Simulation summary

| Formula | Symmetry | System | Theory | Remark | Result |
|---|---|---|---|---|---|
| clean AlN (10-10) facet | - | reaction Mg(C5H5)2(g) → MgC5H5* + C5H5* (dissociative adsorption; MgC5H5 goes to the N atom and C5H5 to the Al atom) at two bonded surface atoms (bare Al and bare N), in-plane supercell area 1.23 nm² | ωB97M-V//r2SCAN+rVV10 | not checked against measurements; crowded by its periodic images | adsorption energy before reaction (negative if bound) -3.60 eV |
| a free-standing (001) film of 3 cation layers cut from polar orthorhombic (Pca21) Hf0.5Zr0.5O2 | - | polar axis c, Hf and Zr in alternate planes, with 1 × (F⁻ added on the positive face and O replaced by F on the negative face) per 26 Å² cell | r2SCAN+rVV10 | not checked against measurements; the k-mesh can miss a band edge | electron affinity (from the bulk band edge, polarization's positive face) 2.25 eV; electron affinity (from the bulk band edge, polarization's negative face) 3.58 eV |
| fluorinated alpha-Al2O3(0001), 15.3 F/nm² | - | ligand transfer F* + Si(CH3)4 → CH3* + SiF(CH3)3, which hands CH3 to a top Al atom (originally bonded to 3 O and 3 F), 1.37 nm² slab cell | r2SCAN+rVV10 | - | Bader charge of the reacting Al atom at the transition state 2.58 e; Bader charge of the reacting F atom at the transition state -0.89 e; Bader charge of the reacting Si atom at the transition state 2.83 e; Bader charge of the reacting C atom at the transition state -0.80 e |
| interstitial O in amorphous In-Ga oxide (In:Ga = 1:5) | - | at a site where it rests at charge 0 as a peroxide ion, with O bonded to Ga at 1.93 Å, Ga at 2.01 Å, and O bonded to Ga at 1.94 Å, Ga at 2.18 Å | HSE06 (relaxed in HSE06) | a learned potential made the glass; not checked against measurements, and a related check on crystals missed; the RPA puts such levels lower in energy; one site in one model | transition level below conduction band (0/-2) 1.43 eV |
| a-In–Ga–Zn–O with cation ratio In:Ga:Zn = 2:2:1 | - | O atom (bonded to 1 In and 2 Ga at 1.83 to 2.17 Å), quenched structure 8, no defects | LAK on r2SCAN geometries | such values missed their lab check; a learned potential made the glass | quadrupole coupling C_Q of ¹⁷O 4.89 MHz |
| non-crystalline Si3N4 with 4.3 surface NH2 and 4.3 surface NH per square nanometer | - | reaction [CH2O3S]H* + RuO4 → [CH2O3S]ORuO2(OH)* at a full inhibitor layer of methanesulfonic acid (bound by MeSO3H + NH2* → CH3SO3* + NH3; 3.4 per nm²), in-plane cell area 1.16 nm² | r2SCAN+rVV10 | an unconfirmed saddle; one patch of a glass that a learned potential made; the slab has a lower form | Bader charge of the reacting C atom at the transition state -0.20 e; Bader charge of the reacting H atom at the transition state 0.45 e |
| tetragonal (P42/nmc) Hf0.5Zr0.5O2 with Cd on 6.25% of the cation sites and compensating vacancies on 3.12% of the O sites | - | stress-free, one quasi-random Hf15Zr15Cd2O62 cell | PBEsol | not checked against measurements; the tetragonal cell is distorted, and is tetragonal only on average | computed band gap (counting any defect levels) 3.6 eV |
| a-In–Ga–Zn–O with cation ratio In:Ga:Zn = 1:3:2 | - | O atom (bonded to 2 Ga and 2 Zn; to 1 Ga and 3 Zn without the defect; 1.65 Å from the defect) at an O vacancy holding one H (charge -1; as H on metal; the missing O was bonded to 1 Ga and 3 Zn; nearest metals Ga at 1.6 Å, Zn at 1.6 Å, Ga at 2.0 Å, Ga at 3.2 Å and Ga at 3.3 Å) | r2SCAN | not checked against measurements; a learned potential made the glass; it may ionize in a larger cell; metals trap two of the electrons, and in HSE06 such forms are almost never as stable as charge +1; without the cell's charged background, about 0.2 eV higher per unit of positive charge; with the core hole its sign may differ | initial-state O 1s binding-energy shift (relative to its element's mean in the defect-free film) -0.58 eV; initial-state O 1s binding-energy shift (relative to the same atom without the defect) -0.10 eV |
| alpha-TeO2 | P41212 | Y on Te's site | r2SCAN | this charge state isn't settled | local moment on the Y atom (charge +2, in its PAW sphere) -0.01 μB |
| GaF3(01-12) carrying one additional GaF3 formula unit | - | reaction Ga(acac)2* + F* + Sn(acac)2(g) → Ga(acac)3* + SnF(acac)(g) at the added Ga atom (originally bonded to 6 F), 2.01 nm² slab cell | ωB97M-V//r2SCAN+rVV10 | not checked against measurements; a state may be metastable; crowded by its periodic images | reaction energy of the ligand's uptake 0.18 eV |
| NiCl2 (10-14) surface | - | ligand transfer Cl* + HCOOH → HCOO* + HCl, which hands HCOO to a top Ni atom (originally bonded to 5 Cl), 1.44 nm² slab cell | r2SCAN+rVV10 | not checked against measurements | adsorption energy before reaction (negative if bound) -1.01 eV; reaction energy (from the separated reactants to the separated products) 0.37 eV; reaction energy (from the separated reactants to the adsorbed products, before desorption) 0.06 eV; desorption energy of the gaseous product 0.31 eV |
| Hf3P2 | Pnma | r2SCAN-relaxed structure, b < c < a | PBEsol | - | ballistic conductance per area (across the (111) plane) 0.264 ×10¹⁵ S/m² |